Calculated properties

r2SCAN+rVV10 gives a (0001)-oriented rhombohedral LiTl3Cl6 surface (R-3) an E_vac − E_CBM (semilocal DFT) of 5.17 eV and a depth of the valence band maximum below the vacuum level in semilocal DFT of 7.19 eV.
DFT (PBEsol) predicts that orthorhombic BaNiAs (Pnma) has a ρ_calc of 6.39 g/cc and a DOS at the Fermi level of 0.81 per eV per atom.
DFT (PBE) predicts that tetragonal CsSc4Ru2Te (P4/nmm) has a largest atomic magnetic moment of 0.05 μ_B, a magnetic polarization J of 0.05 T, a magnitude of the spin polarization at the Fermi level of 66 % and a FM stabilisation energy against the most favourable competing order of 9 meV per magnetic atom.
DFT (PBE) predicts that a (331)-oriented cubic PdCdSb surface (F-43m) has a specific surface energy of 0.66 J/m2.